First-principles data

lithium- and gallium-codoped wurtzite ZnO, with 16.7% and 16.7% of cation sites occupied, respectively, 0 GPa, Zn32Li8Ga8O48 quasirandom supercell, single configuration, one polar domain
functional: r2SCAN+rVV10
piezoelectric tensor component e33 at fixed internal coordinates: -0.54 C/m2
internal-strain contribution to the piezoelectric constant e33: 1.87 C/m2
clamped-ion component C33 of the elastic tensor: 312 GPa

Hf0.5Zr0.5O2 (polar orthorhombic, Pca2_1) with Ca on 3.12% of cation sites and O-site vacancies of which 1.56% of O sites are compensating and 1.56% uncompensated, 0 GPa, Zr16Hf15CaO62 quasirandom supercell, single configuration, single domain, 1-axis on the long axis, 3-axis on the polarization vector as defined from cubic fluorite
functional: r2SCAN+rVV10
piezoelectric tensor component e33 at fixed internal coordinates: 0.60 C/m2
internal-strain contribution to the piezoelectric constant e33: -1.72 C/m2
clamped-ion component C33 of the elastic tensor: 430 GPa

polar Pca2₁ phase of HfO2 with 6.25 cat.% Na and compensating vacancies on 4.69% of O sites, 0 GPa, Hf30Na2O61 quasirandom supercell, single configuration, single domain, 1-axis on the long axis, 3-axis on the polarization vector as defined from cubic fluorite
functional: r2SCAN+rVV10
remark: functionals disagree widely
piezoelectric tensor component e33 at fixed internal coordinates: 0.45 C/m2
internal-strain contribution to the piezoelectric constant e33: -0.40 C/m2

polar orthorhombic (Pca21) HfO2 with Sc on 12.5% of the cation sites and Mo on 6.25% of the cation sites, 0 GPa, Hf26Sc4Mo2O64 quasirandom supercell, single configuration, single domain, 1-axis on the long axis, 3-axis on the polarization vector as defined from cubic fluorite
functional: r2SCAN+rVV10
piezoelectric tensor component e33 at fixed internal coordinates: 0.61 C/m2
internal-strain contribution to the piezoelectric constant e33: -2.24 C/m2
clamped-ion component C33 of the elastic tensor: 451 GPa